formula, space group, lab value, method, remark, enthalpy of formation [eV atom⁻¹]
MgGe2O3, #99, -, LDA, -, -1.57
NbMoIr6, P-6m2, -, WC, doubtful: it includes the strain energy of another functional's geometry, -0.49
Sn2ZrN4, #6, -, PET-OMat-S (machine-learned potential), -, -0.31
GeBi2Te4, #119, GeBi2Te4 (R-3m): formation enthalpy -0.169 eV/atom, LDA, doubtful: it includes the strain energy of another functional's geometry, 0.00
SnGe3O8, C2, -, GGA-PBEsol, -, -1.62
ordered Hf0.5Ti0.5Ge, #59, -, r²SCAN, doubtful: it includes the strain energy of another functional's geometry, -0.47
Al5B2As7, #160, -, SCAN, doubtful: it includes the strain energy of another functional's geometry, -0.27
AlGa3N3P, #8, -, GGA-PBEsol, -, -0.52
Li2MnNiF7, Imma, -, PBE+U, -, -2.74
AlCuIr, #156, -, GGA-PBE, -, -0.23
NbTiCSi, #160, -, LDA, -, -0.68
WZr3Hf3N7, #107, -, GGA-PBE, -, -1.47
AZTS, #121, -, r²SCAN, -, -0.50
SnPbLi, #194, -, MACE-MPA-0 (machine-learned potential), -, -0.10
SnMgAs2, #160, -, PBE+D3(BJ), -, -0.21
Ga3O4, Fd-3m, -, MACE-MPA-0 (machine-learned potential), -, -1.79